DFT results

rev-vdW-DF2//r2SCAN+rVV10 predicts that the reaction O-H* + HfCl4 → O-HfCl3* + HCl at a full inhibitor layer of ethanol (bound by EtOH + OH* → C2H5O* + H2O; 3.4 per nm²) on amorphous MoO3 with 4.1 OH per nm² (a model of molybdenum's native oxide) (1.46 nm² cell) (remark: not checked against measurements; from a constrained structure, not a true saddle; one patch of a glass that a learned potential made) has a transition-state energy (relative to the separated reactants) of -0.45 eV, an activation barrier (from the adsorbed state) of 0.99 eV and a shift of the transition-state energy by the inhibitor (inhibited less uninhibited surface, each at its best site) of 0.04 eV. r2SCAN+rVV10 predicts that the reaction [C6H5N]H* + Hf(NMe2)4 → [C6H5N]Hf(NMe2)3* + HNMe2 (Hf(NMe2)4 = tetrakis(dimethylamido)hafnium) at a full inhibitor layer of aniline (bound by aniline → C6H6N* + H*; 1.7 per nm²) on bare amorphous HfO2 (1.19 nm² cell) (remark: not checked against measurements; one patch of a glass that a learned potential made) has a transition-state energy (relative to the separated reactants) of 0.23 eV, an activation barrier (from the adsorbed state) of 2.03 eV, a reaction energy (from the separated reactants to the adsorbed products) of -0.64 eV and a reaction energy (from the separated reactants to the separated products) of -0.34 eV. rev-vdW-DF2//r2SCAN+rVV10 gives the reaction Ru(acac)2(CO)2 → Ru(acac)(CO)2* + acac* (Ru(acac)2(CO)2 = bis(acetylacetonato)dicarbonylruthenium) at a full inhibitor layer of butanethiol (bound by BuSH → C4H9S* + ½ H2; 6.1 per nm²) on bare Cu(111) surface (1.48 nm² surface unit cell) (remark: not checked against measurements; a surface atom is drawn up, over an unknown barrier; from a constrained structure, not a true saddle; its electronic state is in doubt) a transition-state energy (relative to the separated reactants) of 2.49 eV, an activation barrier (from the adsorbed state) of 2.85 eV and a shift of the transition-state energy by the inhibitor (inhibited less uninhibited surface, each at its best site) of 3.39 eV. HSE06-D3(BJ)//r2SCAN+rVV10 predicts that the reaction O-H* + MoO2Cl2 → O-MoO2Cl* + HCl at a full inhibitor layer of trimethoxy(phenyl)silane (bound by SiPh(OMe)3 + H* → SiC8H11O2* + CH4O; 1.8 per nm²) on a-Al₂O₃ (7.2 OH/nm²) (1.11 nm² surface unit cell) (remark: not checked against measurements; one patch of a glass that a learned potential made; the slab has a lower form) has a transition-state energy (relative to the separated reactants) of -0.01 eV, an activation barrier (from the adsorbed state) of 0.91 eV, a reaction energy (from the separated reactants to the adsorbed products) of -0.06 eV and a reaction energy (from the separated reactants to the separated products) of -0.58 eV. rev-vdW-DF2//r2SCAN+rVV10 gives the reaction [C6H5N]H* + AlEt3 → [C6H5N]AlEt2* + C2H6 (AlEt3 = triethylaluminium) at a full inhibitor layer of aniline (bound by aniline → C6H6N* + ½ H2; 2.7 per nm²) on bare W(110) surface (1.48 nm² surface unit cell) (remark: not checked against measurements) a transition-state energy (relative to the separated reactants) of -0.05 eV, an activation barrier (from the adsorbed state) of 1.08 eV, a reaction energy (from the separated reactants to the adsorbed products) of -1.52 eV and a reaction energy (from the separated reactants to the separated products) of -1.18 eV. rev-vdW-DF2//r2SCAN+rVV10 gives the reaction [C4H9S]* + MoCl5 → Cl* + [C4H9S]MoCl4 at a full inhibitor layer of butanethiol (bound by BuSH → C4H9S* + H*; 3.6 per nm²) on bare Si-Co-Si-terminated CoSi₂(111) surface (1.10 nm² surface unit cell) (remark: not checked against measurements) a transition-state energy (relative to the separated reactants) of 0.40 eV. ωB97M-V//r2SCAN+rVV10 gives the reaction O-[C3H9Si]* + GaMe3 → O-GaMe2* + [C3H9Si]Me (GaMe3 = trimethylgallium) at a full inhibitor layer of (dimethylamino)trimethylsilane (bound by SiMe3(NMe2) + H* → SiC3H9* + C2H7N; 2.8 per nm²), less one molecule per cell, on a-SiO₂ (4.1 OH/nm²) (1.45 nm² surface unit cell) (remark: not checked against measurements; one patch of a glass that a learned potential made; the slab has a lower form) a transition-state energy (relative to the separated reactants) of 1.52 eV and an activation barrier (from the adsorbed state) of 2.19 eV. rev-vdW-DF2//r2SCAN+rVV10 gives the reaction C3H7O* + H2O → iPrOH + OH* at a full inhibitor layer of isopropanol (bound by iPrOH → C3H7O* + ½ H2; 3.8 per nm²) on bare Ru(0001) (1.57 nm² cell) (remark: r2SCAN+rVV10 missed its lab check on layers' densities and losses; a lower path may exist; a structure isn't fully relaxed) a transition-state energy (relative to the separated reactants) of 0.17 eV. rev-vdW-DF2//r2SCAN+rVV10 predicts that the reaction MoO2Cl2 → MoO2Cl2* (between the inhibitors) at a full inhibitor layer of butanethiol (bound by BuSH → C4H9S* + ½ H2; 5.9 per nm²), less one molecule per cell, on bare Mo(110) (1.54 nm² cell) (remark: not checked against measurements; the top may be a constrained point on the way into the layer) has a transition-state energy (relative to the separated reactants) of -0.42 eV. r2SCAN+rVV10 gives the reaction Hf(NMe2)4 → C8H23HfN4* + H* (by C-H scission; Hf(NMe2)4 = tetrakis(dimethylamido)hafnium) at a full inhibitor layer of butanethiol (bound by BuSH + OH* → C4H9S* + H2O; 3.8 per nm²), less one molecule per cell, on disordered RuO₂ layer on Ru(0001), with 3.8 OH per nm² (a model of ruthenium's native oxide) (1.57 nm² surface unit cell) (remark: not checked against measurements; an unconfirmed saddle; its electronic state is in doubt; one patch of a glass that a learned potential made; the reference layer relaxed to a lower form) a transition-state energy (relative to the separated reactants) of 0.30 eV and a shift of the transition-state energy by the inhibitor (inhibited less uninhibited surface, each at its best site) of 2.61 eV. r2SCAN+rVV10 gives the reaction [CH3O3S]* + Ru(tmm)(CO)3 → [CH3O3S]Ru(tmm)(CO)2* + CO (Ru(tmm)(CO)3 = tricarbonyl(trimethylenemethane)ruthenium) at a full inhibitor layer of methanesulfonic acid (bound by MeSO3H → CH3SO3* + ½ H2; 5.6 per nm²) on TiN (100), bare (1.78 nm² surface unit cell) (remark: not checked against measurements) a transition-state energy (relative to the separated reactants) of 1.48 eV, a reaction energy (from the separated reactants to the adsorbed products) of 1.18 eV and a reaction energy (from the separated reactants to the separated products) of 1.33 eV.